- C₄H₄O₂N₄ (space group Fmmm): HSE06+D3 theoretical band gap E_g 4.3 eV